Computed values

monoclinic Nb₂PdS₆ (No. 12), Cl atom occupying a S lattice site (site 1 of 3), sublattice concentration 1/18 / r²SCAN+D3(BJ) / substitution energy E_sub -0.31 eV